According to DFT-PBE, rock-salt LaTe (Fm-3m) has a N(E) within ~0.4 eV of E_F of 0.652 states/eV per atom.

According to SCAN, V (Im-3m) has a N(E) within ~0.4 eV of E_F of 1.546 states/eV per atom.

At the DFT (r2SCAN) level, AlB2-type VB2 (P6/mmm) shows a N(E) within ~0.4 eV of E_F of 0.373 states/eV per atom.

According to TPSS, Hf3TiH8 (I4/mmm) has a N(E) within ~0.4 eV of E_F of 0.249 states/eV per atom.

According to WC, the Rh-Al compound RhAl (R-3m) (remark: doubtful) has a N(E) within ~0.4 eV of E_F of 0.282 states/eV per atom.

At the TPSS level, nickel silicide (NiSi2) (Fm-3m) shows a N(E) within ~0.4 eV of E_F of 0.273 states/eV per atom.

According to WC, AlB2-type TiB2 has a N(E) within ~0.4 eV of E_F of 0.129 states/eV per atom.

At the vdW-DF-cx level, AgIr3 (Pm-3m) shows a N(E) within ~0.4 eV of E_F of 1.477 states/eV per atom.